Calculated properties

[LDA] CrCoF2Cl2 [Cmmm]: volume = 13.8 Å³ per atom